According to r2SCAN+rVV10, Fe substituting for N in free-standing single-layer h-BN (remark: depends on the cell's size; not checked against measurements) has a formation energy when neutral (from bcc Fe and N2 gas) of 9.04 eV.
At the rev-vdW-DF2 level, O on Se's site beside O on Se's site in the same plane in free-standing monolayer 2H-MoSe2 (remark: not checked against measurements) shows a formation energy when neutral (from O2 gas and solid Se) of -3.22 eV.
According to DFT-HSE06, Ga on Mo's site in free-standing monolayer 2H-MoTe2 (remark: not checked against measurements) has a formation energy when neutral (from solid Ga and bcc Mo) of 3.04 eV.
According to DFT-HSE06, substitutional F at the S site in a freestanding 2H-MoS2 monolayer under a compressive biaxial strain of 2% (remark: a lower bound, as the guest's own compounds aren't counted; not checked against measurements) has a formation energy when neutral (Mo-rich, with F from F2 gas) of -1.86 eV and a formation energy when neutral (S-rich, with F from F2 gas) of -0.42 eV.
According to rev-vdW-DF2, an intralayer H interstitial in free-standing monolayer GaS (remark: not checked against measurements) has a formation energy when neutral (from H2 gas) of 1.60 eV.
According to DFT-HSE06, Os on Pd's site in free-standing monolayer PdSe2 (pentagonal) (remark: a hybrid suits the metal reservoir poorly; not checked against measurements) has a formation energy when neutral (from hcp Os and fcc Pd) of 2.82 eV.
At the r2SCAN+rVV10 level, Ta on S's site in free-standing monolayer 2H-WS2 (remark: not checked against measurements) shows a formation energy when neutral (from bcc Ta and α-S) of 5.44 eV.